HSE06@PBE gives a sheet of GeS (-1.5% uniaxial strain along a shortest lattice vector) a theoretical band gap of 2.5 eV.